formula & space group & system & theory & theoretical direct band gap [eV] \\
\hline
LiMgH3 & R3c, #161 & [11-20]–[1-100] shear strain: +1.5% & DFT-LDA & 4.085 \\